Computed values

| Compound | Space group | Theory | Mean electron effective mass [m_e] |
|---|---|---|---|
| Fe(IO3)3 | P63 | r2SCAN | 18.00 |
| C2H6Cl3O2Ta | P-1 | r2SCAN+rVV10 | 31.00 |